DFT results

Task: estimate the LDA result for PdCu (space group Pmmn) (on the lattice of PdAg) (remark: doubtful: the average over energy may be far from the value at the Fermi level itself, and can even change the other way).
Answer: electronic DOS in a window of about ±0.2 eV centered on the Fermi energy 0.722 states/eV per atom

Q: What does HSE06 give for ordered Ba0.75Sr0.25Mg (space group P4/mmm) (+3% uniaxial deformation along [001], cell otherwise fixed)?
A: The electronic DOS in a window of about ±0.2 eV centered on the Fermi energy is 0.704 states/eV per atom.

Q: What does BLYP give for Al4CuMn3 (space group Pmmm)?
A: The electronic DOS in a window of about ±0.2 eV centered on the Fermi energy is 0.823 states/eV per atom, the spin polarization P close to the Fermi level is -48.10 % and the maximum site-projected spin moment is 1.854 μB.

Task: estimate the r2SCAN+SOC result for Zr2S (space group P63/mmc) (at 2.5 GPa).
Answer: electronic DOS in a window of about ±0.2 eV centered on the Fermi energy 0.384 states/eV per atom

Task: estimate the PBEsol result for ZnCoCa2O6 (space group C2/m).
Answer: electronic DOS in a window of about ±0.2 eV centered on the Fermi energy 0.604 states/eV per atom, spin polarization P close to the Fermi level -90.15 % and maximum site-projected spin moment 1.443 μB

Task: estimate the HSE06 result for ZnPdNiLa2 (space group Imm2).
Answer: electronic DOS in a window of about ±0.2 eV centered on the Fermi energy 0.528 states/eV per atom

Task: estimate the PBEsol result for In2Co (space group Fm-3m).
Answer: electronic DOS in a window of about ±0.2 eV centered on the Fermi energy 0.783 states/eV per atom, mean magnitude of the group velocity on the Fermi surface 5.256 10⁵ m/s, G_VRH 40.06 GPa, Young's modulus E in the Hill approximation 105.9 GPa, elastic stiffness coefficient c11 161.6 GPa and elastic stiffness coefficient c12 67.63 GPa

Task: estimate the vdW-DF2 result for AgInS2 (silver indium sulfide) (space group R-3m) (under 8 GPa pressure).
Answer: electronic DOS in a window of about ±0.2 eV centered on the Fermi energy 0.176 states/eV per atom and mean magnitude of the group velocity on the Fermi surface 2.916 10⁵ m/s

Task: estimate the TM result for MnTe2 (manganese ditelluride) (space group R-3m).
Answer: electronic DOS in a window of about ±0.2 eV centered on the Fermi energy 0.536 states/eV per atom, spin polarization P close to the Fermi level 28.31 % and maximum site-projected spin moment 3.174 μB
Experimentally, MnTe2 (pyrite, Pa-3) has an ordered moment of 5 μB (for Mn).

Q: What does optB88-vdW give for Hf4ZrIr5 (space group P4/mmm)?
A: The electronic DOS in a window of about ±0.2 eV centered on the Fermi energy is 0.773 states/eV per atom.

Task: estimate the r2SCAN result for ordered HgSi0.25Ge0.75 (space group Pmm2).
Answer: electronic DOS in a window of about ±0.2 eV centered on the Fermi energy 0.483 states/eV per atom

Q: What does PBEsol give for PbAu3Ag (space group C2/c) (remark: doubtful)?
A: The electronic DOS in a window of about ±0.2 eV centered on the Fermi energy is 0.315 states/eV per atom.

Task: estimate the LDA result for Rh4TiMg3 (space group P4/mmm) (under uniaxial strain of +3.6% in the [001] direction).
Answer: electronic DOS in a window of about ±0.2 eV centered on the Fermi energy 0.398 states/eV per atom

Q: What does PBEsol+U give for Pt3ReO6 (space group Cmmm)?
A: The electronic DOS in a window of about ±0.2 eV centered on the Fermi energy is 0.491 states/eV per atom.

Q: What does r2SCAN give for In4NAs3 (space group Pmm2) (under biaxial strain of -0.75% in the (001) plane)?
A: The electronic DOS in a window of about ±0.2 eV centered on the Fermi energy is 0.033 states/eV per atom, the energy difference ΔE with respect to the unstrained lattice is 0.844 meV per atom and the ⟨σ∥⟩ (tension positive) is -0.646 GPa.

Q: What does PBEsol give for Pb2Li2YCa (space group P-3m1) (cell parameters taken from CaYLi2Sn2)?
A: The electronic DOS in a window of about ±0.2 eV centered on the Fermi energy is 0.453 states/eV per atom.

Q: What does r2SCAN-L give for NiPd2RuSi4 (space group Pm) (under uniaxial strain of -1% in the [010] direction)?
A: The electronic DOS in a window of about ±0.2 eV centered on the Fermi energy is 0.227 states/eV per atom.

Q: What does r2SCAN+rVV10 give for VMoCr2N4 (space group P-6m2) (under biaxial strain of -2.25% in the (0001) plane)?
A: The electronic DOS in a window of about ±0.2 eV centered on the Fermi energy is 0.440 states/eV per atom, the energy difference ΔE with respect to the unstrained lattice is 20.81 meV per atom and the ⟨σ∥⟩ (tension positive) is -18.03 GPa.

Q: What does r2SCAN give for ZnPt5Si (space group P4/mmm) (remark: doubtful)?
A: The electronic DOS in a window of about ±0.2 eV centered on the Fermi energy is 0.579 states/eV per atom.

Task: estimate the OFR2 result for NbHfPb2O6 (space group I4mm).
Answer: electronic DOS in a window of about ±0.2 eV centered on the Fermi energy 0.438 states/eV per atom

Task: estimate the HSEsol result for Ca2Co3Cd (space group R-3m).
Answer: electronic DOS in a window of about ±0.2 eV centered on the Fermi energy 0.307 states/eV per atom, spin polarization P close to the Fermi level 54.34 % and maximum site-projected spin moment 1.953 μB

Task: estimate the PBEsol result for RhNiF6 (space group R-3).
Answer: electronic DOS in a window of about ±0.2 eV centered on the Fermi energy 0.738 states/eV per atom and maximum site-projected spin moment 1.730 μB

Task: estimate the PBEsol result for CoTaSc2 (space group Imm2) ((010) in-plane biaxial strain of +2%, no out-of-plane cell relaxation).
Answer: electronic DOS in a window of about ±0.2 eV centered on the Fermi energy 0.948 states/eV per atom, mean magnitude of the group velocity on the Fermi surface 2.511 10⁵ m/s, energy difference ΔE with respect to the unstrained lattice 10.80 meV per atom and ⟨σ∥⟩ (tension positive) 4.676 GPa

Task: estimate the r2SCAN result for ZnLi4Hf (space group F-43m).
Answer: electronic DOS in a window of about ±0.2 eV centered on the Fermi energy 0.326 states/eV per atom

Q: What does HSE06 give for SnPd5P (space group P4/mmm)?
A: The electronic DOS in a window of about ±0.2 eV centered on the Fermi energy is 0.347 states/eV per atom.

Task: estimate the WC result for IrPdCoFe3 (space group P3m1).
Answer: electronic DOS in a window of about ±0.2 eV centered on the Fermi energy 1.120 states/eV per atom, spin polarization P close to the Fermi level 0.67 % and maximum site-projected spin moment 2.643 μB

Task: estimate the vdW-DF2 result for MnRuBr6 (space group C2/m).
Answer: electronic DOS in a window of about ±0.2 eV centered on the Fermi energy 0.667 states/eV per atom, spin polarization P close to the Fermi level -17.15 % and maximum site-projected spin moment 4.049 μB

Task: estimate the r2SCAN result for SrCaIrGaO6 (space group Cm) (remark: doubtful: two programs disagree under PBEsol).
Answer: electronic DOS in a window of about ±0.2 eV centered on the Fermi energy 0.355 states/eV per atom and spin polarization P close to the Fermi level -98.04 %

Q: What does mBEEF give for LiCo2Zr2 (space group Immm) (under uniaxial strain of -3% in the [010] direction) (remark: doubtful: the average over energy may be far from the value at the Fermi level itself, and can even change the other way)?
A: The electronic DOS in a window of about ±0.2 eV centered on the Fermi energy is 0.810 states/eV per atom.

Q: What does PBEsol give for Pd5Si (space group Cmmm)?
A: The electronic DOS in a window of about ±0.2 eV centered on the Fermi energy is 0.545 states/eV per atom.

Task: estimate the LDA result for MoP (molybdenum phosphide) (space group P63/mmc) (under biaxial strain of +2% in the (0001) plane).
Answer: electronic DOS in a window of about ±0.2 eV centered on the Fermi energy 0.409 states/eV per atom, mean magnitude of the group velocity on the Fermi surface 6.026 10⁵ m/s, energy difference ΔE with respect to the unstrained lattice 11.86 meV per atom and ⟨σ∥⟩ (tension positive) 6.893 GPa

Task: estimate the optB88-vdW result for Au2CuIn (space group Pmmn).
Answer: electronic DOS in a window of about ±0.2 eV centered on the Fermi energy 0.304 states/eV per atom